Within PBE, GeSiCSn in Pmm2, orthorhombic is found to have an E_form of 0.42 eV per atom.
the lead phosphide Pb4P in I4/mmm, tetragonal was studied in PBE, where its density of states within about 0.2 eV of the Fermi energy equals 0.439 states/eV per atom.
Within PBEsol, the titanium aluminum carbide Ti3Al3C5 in P6_3/mmc, hexagonal is found to have a lowest q = 0 optical phonon frequency ν_opt (minus sign if imaginary) of 74.82 1/cm.
the dysprosium iron carbide Dy4Fe3C5 in C2/m, monoclinic was studied in PBE, where its E_form equals -0.24 eV per atom.